Calculated properties

According to r2SCAN, N at the Σ13(431)[-111] symmetric tilt GB in bcc Mo (interstitial occupancy, solute areal density of 3.95×10¹⁴ cm⁻²) has a shortest nitrogen-molybdenum distance of 2.10 angstrom, a Bader charge qB of the N impurity of -1.48 e and a grain boundary expansion relative to the clean boundary, measured along the boundary normal of 0.11 angstrom.